DFT results

[r2SCAN] NbV2C2 (#166), (11-20) surface, 7.5 Å film: net magnetic moment μ = 0.2 μB per atom